Computed values

With PBE, we obtain for GaAlAs2 (C222) a theoretical Eg (direct) of 0.940 eV.